transition-state theory on rev-vdW-DF2//r2SCAN+rVV10 run on otherwise clean Si(001)-2×1, with one Sb atom just under the site, reaction H* + H* → H2(g) (recombinative desorption) at the two atoms of one dimer (Si-H and Si-H), 2.36 nm² cell (remark: r2SCAN+rVV10 missed its lab check on barriers; a lower path may exist) finished: log10(k/s⁻¹) at 400 °C = -4.3, log10(k/s⁻¹) at 600 °C = -0.2, log10(k/s⁻¹) at 800 °C = 2.4, log10(k/s⁻¹) at 1000 °C = 4.1
rev-vdW-DF2 on r2SCAN+rVV10 geometries run on fluorosilicate glass (SiOF) with 7% F (modelled as Si36F8O68), reaction Si-F + NH3 → Si-NH2 + HF of one molecule with one Si-F bond, at one 1.58 Å bond picked as typical, with the attacked Si bonded to F at 1.58, O at 1.60, O at 1.61 and O at 1.61 Å, and the leaving F to 1 Si (remark: barely checked against measurements; the glass is a bond-switching model; probably about 0.2 eV too low, to judge by coupled cluster on molecules) finished: TS energy (relative to the isolated molecule and bare glass) = 0.78 eV, reaction barrier measured from the molecule's most stable state beside the bond = 1.10 eV
r2SCAN+rVV10 on rev-vdW-DF2 geometries run on pristine (110) facet of Mo, ordered monolayer of the phosphonic acid C10H6F17O3P (R-PO(OH)2 → RPO3* + H2, R = 1H,1H,2H,2H-perfluorodecyl), 3.58 molecules/nm², 1 per cell (remark: not checked against measurements) finished: reaction energy per molecule relative to the uncoated surface and gas-phase molecules (negative = favorable) = -4.31 eV, work function of the surface without the monolayer = 4.76 eV
a collision-limit estimate on ωB97M(2)//PBE0-D3(BJ) run on gas-phase reaction SnCl2 → SnCl + Cl (remark: not checked against measurements; spin-orbit coupling is treated only roughly) finished: upper-limit estimate of log10(k∞ / s⁻¹) at T = 200 °C = -26.1, upper-limit estimate of log10(k∞ / s⁻¹) at T = 300 °C = -18.8, upper-limit estimate of log10(k∞ / s⁻¹) at T = 400 °C = -13.6
r2SCAN+rVV10 run on 3-atom Au nanocluster on the hydroxylated α-Al2O3(0001) surface carrying 15.3 bridging OH per nm², adsorbed without reacting with the surface (remark: this method missed its lab check; may include a change of the surface itself; the flat form isn't level) finished: energy of the heaped or upright form less the flat-lying form = -0.54 eV
r2SCAN+rVV10 run on amorphous SiO2 with 4.1×10¹⁴ OH/cm², reaction O-H* + InCp → O-In* + CpH (InCp = (cyclopentadienyl)indium) at a full inhibitor layer of (dimethylamino)trimethylsilane (bound by SiMe3(NMe2) + H* → SiC3H9* + C2H7N; 2.8 per nm²), 1.45 nm² of surface per supercell (remark: one patch of a glass that a learned potential made; the slab has a lower form) finished: reacting H–C bond distance at the saddle point = 1.41 Å, reacting In–O bond distance at the saddle point = 2.27 Å, reacting O–H bond distance at the saddle point = 1.25 Å, shortest reacting In–C distance at the TS (of 5) = 2.80 Å, maximum reacting In-C separation at the transition state among 5 = 3.46 Å
LAK on r2SCAN geometries run on amorphous In-Ga-Zn oxide (In:Ga:Zn = 2:1:1), O atom (bonded to 1 In and 2 Ga; 3.35 Å from the defect) at an O vacancy (charge 0; the missing O was bonded to 2 Ga and 1 Zn; nearest metals Zn at 1.5 Å, Ga at 1.6 Å, Ga at 2.3 Å, Ga at 2.5 Å and Ga at 3.4 Å) (remark: such values missed their lab check; a learned potential made the glass) finished: ¹⁷O quadrupolar coupling constant C_Q = 3.65 MHz
DFT (PBEsol) run on Ga-Nb co-doped m-ZrO2 (P21/c), 6.25 cat% Ga and 6.25 cat% Nb, zero stress, one Zr28Ga2Nb2O64 special quasirandom structure (SQS) finished: mean static dielectric constant at fixed strain = 21.6, minimum principal value of the static relative permittivity tensor at fixed strain = 17.7, intermediate principal component of the static permittivity tensor (clamped) = 22.7, highest principal component of the static clamped-strain permittivity = 24.6
r2SCAN+rVV10 run on Pca2₁ HfO2 with 3.12% Ca on cation sites, compensated by vacancies on 1.56% of O sites, film constrained in plane to the (111) net of the polar phase, biaxially strained by +3%, own lowest-energy orientation, alloy modeled by one Hf31CaO63 SQS finished: average QTAIM atomic charge of Ca = 1.58 e, average QTAIM atomic charge of Hf = 2.73 e, average QTAIM atomic charge of O = -1.37 e
r2SCAN-D4//ωB97X-D3(BJ) run on gaseous SiH2FCl, name: chlorofluorosilane (remark: this method's mean absolute error is over its lab check's limit; the ion is at best metastable) finished: adiabatic electron affinity EA_ad = 0.00 eV
B2GP-PLYP-D3(BJ)//ωB97X-D3(BJ) run on gas-phase dissociative electron attachment e⁻ + ZrCpMe2 → ZrMe2 + Cp⁻ (remark: not checked against measurements; a ground state's spin is unsure) finished: reaction threshold energy from thermochemistry at 0 K = 2.90 eV
HSE06 on r2SCAN geometries run on glassy InGaZnO4, O atom (bonded to 1 In, 1 Ga and 2 Zn; 3.59 Å from the defect) at an O vacancy (charge +2; the missing O was bonded to 1 In, 1 Ga and 2 Zn; nearest metals Zn at 1.9 Å, Ga at 2.1 Å, Zn at 2.5 Å, In at 3.0 Å and Ga at 3.1 Å) (remark: such values missed their lab check; a learned potential made the glass) finished: ¹⁷O quadrupolar coupling constant C_Q = 2.66 MHz